DFT results

1. CoSi2(111) (bare, Si-Co-Si termination), surface Si atom (bonded to 3 Co and 3 Si, and to N of the adsorbate; level with the adsorbate-free surface's top heavy atom) beside intact adsorbed HNMe2, coverage 0.91 per nm²: PBEsol ΔSCF on r2SCAN+rVV10 geometries (remark: its lab check passed, but had no case like this) binding energy of the Si 2p3/2 photoemission line (zero at the Fermi level, calibrated using one measured line) 99.62 eV, ΔBE(Si 2p3/2) vs. the substrate peak 0.04 eV
2. p(2×2) asymmetric-dimer reconstruction of clean Si(100), surface Si atom (bonded to 3 Si, and to Cl of the adsorbate; 0.3 Å below the adsorbate-free surface's top heavy atom; one of 2 alike) beside reacted NbCl5 (split into Cl2Nb (on Si) and 3 × Cl (on Si)), coverage 0.85 per nm²: HSE06 ΔSCF on r2SCAN+rVV10 geometries (remark: its lab check passed, but had no case like this; other products may be lower) Si 2p3/2 binding energy (referenced to the vacuum level of the adsorbate-free surface, calibrated to one measured line) 105.11 eV, ΔBE(Si 2p3/2) vs. the substrate peak 0.82 eV
3. pristine β-Si3N4(0001), surface Si atom (bonded to 3 N, and to Cl of the adsorbate; 0.2 Å below the adsorbate-free surface's top heavy atom) beside reacted SiCl4 (split into Cl3Si (on N and Si) and Cl (on Si)), coverage 0.67 per nm²: HSE06 ΔSCF on r2SCAN+rVV10 geometries (remark: its lab check passed, but had no case like this; the surface is metastable, as it has a lower form; other products may be lower) Si 2p3/2 binding energy (referenced to the vacuum level of the adsorbate-free surface, calibrated to one measured line) 108.04 eV, ΔBE(Si 2p3/2) vs. the substrate peak 1.23 eV
4. Si0.5Ge0.5(100)-(2×1):H with one H per dimer atom, surface Si atom (bonded to 3 Ge, and to O of the adsorbate; level with the adsorbate-free surface's top heavy atom) beside reacted acetone (turned into C3H7O (with H from the slab, on Si)), coverage 0.82 per nm²: HSE06 ΔSCF on r2SCAN+rVV10 geometries (remark: one random arrangement of the alloy; other products may be lower) Si 2p3/2 binding energy (referenced to the vacuum level of the adsorbate-free surface, calibrated to one measured line) 104.78 eV, ΔBE(Si 2p3/2) vs. the substrate peak 0.78 eV
5. bare C54-phase TiSi2(001), surface Si atom (bonded to H, Si and 4 Ti; level with the adsorbate-free surface's top heavy atom) beside reacted trisilylamine (split into H8NSi3 (on Si and Ti) and H (on Si and Ti)), coverage 0.64 per nm²: r2SCAN ΔSCF on r2SCAN+rVV10 geometries (remark: its lab check passed, but had no case like this; the thin slab distorts; the surface is metastable, as it has a lower form; other products may be lower) binding energy of the Si 2p3/2 photoemission line (zero at the Fermi level, calibrated using one measured line) 99.49 eV, ΔBE(Si 2p3/2) vs. the substrate peak 0.51 eV, Si 2p3/2 CLS in the initial-state approximation, relative to the substrate peak 0.61 eV, screening component of the substrate-referenced silicon 2p3/2 binding-energy shift -0.10 eV
6. clean NiSi(010) (Pnma setting, b the shortest axis), surface Si atom (bonded to 4 Ni and Si, and to N of the adsorbate; level with the adsorbate-free surface's top heavy atom) beside reacted trisilylamine (split into H7NSi3 (on Ni and Si), H (on Si) and H (on Ni)), coverage 0.89 per nm²: r2SCAN ΔSCF on r2SCAN+rVV10 geometries (remark: its lab check passed, but had no case like this; the thin slab distorts; the surface is metastable, as it has a lower form; other products may be lower) binding energy of the Si 2p3/2 photoemission line (zero at the Fermi level, calibrated using one measured line) 99.82 eV, ΔBE(Si 2p3/2) vs. the substrate peak 0.25 eV, Si 2p3/2 CLS in the initial-state approximation, relative to the substrate peak 0.15 eV, screening component of the substrate-referenced silicon 2p3/2 binding-energy shift 0.10 eV
7. a-SiO2 functionalized with OH at 4.1 groups/nm², Si atom (in C6H14NSi; bonded to N and 2 C, and to O of the surface) of the adsorbed product of the step O-H* + SiMe3(NC4H8) → O-SiMe2(NC4H8)* + CH4, coverage 0.69 per nm²: PBEsol ΔSCF on r2SCAN+rVV10 geometries (remark: its lab check passed, but had no case like this; one small patch, and a learned potential made the glass; the surface is metastable, as it has a lower form; the product may have lower forms) Si 2p3/2 binding energy (referenced to the vacuum level of the adsorbate-free surface, calibrated to one measured line) 106.93 eV, ΔBE(Si 2p3/2) vs. the substrate peak -1.65 eV
8. bare Mo(110), Si atom (bonded to 2 H, and to 3 Mo of the surface) of intact adsorbed SiH4, coverage 0.89 per nm²: RPBE ΔSCF on r2SCAN+rVV10 geometries (remark: its lab check passed, but had no case like this; partly dissociated, with a bond stretched by over 18%; at best metastable, as a reacted form is lower) binding energy of the Si 2p3/2 photoemission line (zero at the Fermi level, calibrated using one measured line) 100.13 eV